Within GGA-PBE, an atomically thin sheet of ordered In0.75Ga0.25S (at the lattice parameters of In3GaSe4) is found to have an electron affinity (EA) of 5.12 eV.

An atomically thin sheet of ordered Sn0.5Ge0.5S (uniaxial strain εyy = +0.75%, y in-plane and ⊥ shortest lattice vector) was studied in HSE06@PBE, where its electron affinity (EA) equals 3.64 eV.

A sheet of BiSbSe3 was studied in RPBE, where its electron affinity (EA) equals 4.98 eV.

An atomically thin sheet of SnSSe was studied in GGA-PBEsol (remark: doubtful), where its electron affinity (EA) equals 5.76 eV.